Simulation summary

- W(110) (clean surface), reaction [C2H3O2]* + Mo(NtBu)2(NMe2)2 → NMe2* + [C2H3O2]Mo(NtBu)2(NMe2)* (Mo(NtBu)2(NMe2)2 = bis(tert-butylimido)bis(dimethylamido)molybdenum) at a full inhibitor layer of acetic acid (bound by AcOH → C2H3O2* + ½ H2; 7.4 per nm²), less one molecule per cell,, 1.48 nm² cell, gas at 10 Pa: transition-state theory on r2SCAN+rVV10 (remark: not checked against measurements; from a constrained structure, not a true saddle; with estimated vibrations) log10 of the prefactor of the reaction from the adsorbed state in s⁻¹ (250 °C) 9.3, log10 of the rate constant of the reaction from the adsorbed state in s⁻¹ (250 °C) -37.6
- loss of one H atom from adsorbed NH3 to the Co(0001) surface, leaving NH2* and H*: harmonic transition-state theory on optB88-vdW//rev-vdW-DF2 (remark: the same calculation in rev-vdW-DF2 missed its lab check on barriers) log10 of the forward rate constant in s⁻¹ (200 °C) 1.6, log10 of the forward rate constant in s⁻¹ (300 °C) 3.5, log10 of the forward rate constant in s⁻¹ (400 °C) 4.8, log10 of the backward rate constant in s⁻¹ (300 °C, per site at unit coverages) 2.8, log10 of the reaction probability per collision from the gas (300 °C) -4.7
- non-crystalline SiO2 with 4.1 surface OH groups per square nanometer, reaction C4H11O2Si* + H* → C4H10 + H2O2Si* at a full inhibitor layer of butyltrihydroxysilane (bound by Si(nBu)(OH)3 + H* → SiC4H11O2* + H2O; 2.8 per nm²), 1.45 nm² cell: ωB97M-V//r2SCAN+rVV10 (remark: r2SCAN+rVV10 missed its lab check on layers' densities and losses; a higher saddle may lie on the way; one patch of a glass that a learned potential made; the slab has a lower form) activation barrier 2.64 eV
- gas-phase dissociation MoCp2Me⁻ → MoCpMe + Cp⁻: ωB97M-V//ωB97X-D3(BJ) (remark: not checked against measurements) dissociation energy at 0 K 3.06 eV
- Nb (Im-3m), Te on Nb's site at the top of the slip by 1/2[1-11] on (110): r2SCAN (remark: not checked against measurements) segregation energy (on the site nearest the fault plane, negative if bound) -0.179 eV, change in the fault energy per 1% of sites (estimated for a dilute random solution) 6.7 mJ/m²
- gas-phase dissociative ionization e⁻ + PH2Me → PH2⁺ + CH3 + 2 e⁻: CCSD(T)//ωB97X-D3(BJ) (remark: not checked against measurements) thermochemical threshold energy at 0 K 12.77 eV
- indium-doped 4H-SiC (P6_3mc) containing 1.0×10²¹ cm⁻³ of substitutional In_Si (2.08% of that sublattice), periodic array of neutral dopants, site beside 4 C (hexagonal), at the undoped r2SCAN lattice, site symmetry 3m, no spin-orbit coupling: LAK on r2SCAN geometries (remark: not checked against measurements) calculated band gap of the undoped host 3.008 eV
- loss of one H atom from adsorbed CH2CHC to the surface, forming CHCHC* and H*, on Al-terminated Al3Ti(110): rev-vdW-DF2 (remark: not checked against measurements) reaction energy (each species adsorbed separately) 0.22 eV